HSE06 predicts that a neutral Hf vacancy in Hf2Ru6C (Fm-3m) (36-atom cell, from the pure elements) (remark: doubtful: it includes the strain energy of another functional's geometry) has a defect formation enthalpy ΔH_f of 7.1 eV.